Pt2Si (I4/mmm), +1% biaxial strain in the (001) plane, other dimensions held | PBEsol | average nearest-neighbor distance: 2.479 Å | shortest Si–X distance (X in the first shell): 2.479 Å | maximum first-shell bond length around silicon: 2.479 Å
fcc iridium (Fm-3m, #225), +1.5% biaxial strain parallel to (001) | optB86b-vdW | ab-plane ρ × λ: 3.681 10⁻¹⁶ Ω m² | product of resistivity and electron mean free path along the c direction: 3.924 10⁻¹⁶ Ω m² | elastic strain energy: 12.61 meV per atom | mean biaxial stress (tension positive): 9.169 GPa
TaNb3 (P4/mmm), on the lattice of TaMo3 | PBE+SOC | density of states within about 0.2 eV of the Fermi energy: 1.299 states/eV per atom | Fermi-surface average of vF: 5.112 10⁵ m/s
rubidium silver bismuth chloride (Fm-3m, #225), with the lattice vectors of Cs2AgBiCl6 | HSE06@PBE | computed VBM–CBM gap: 2.9 eV